Calculated properties

| compound | symmetry | functional | remark | alloy formation enthalpy from the Pm-3m parent compounds Ti3Sn and Ti3Zn [meV per atom] |
|---|---|---|---|---|
| SnZnTi6 | P4/mmm | HSE06 hybrid DFT | doubtful: it includes the strain energy of another functional's geometry | 2.139 |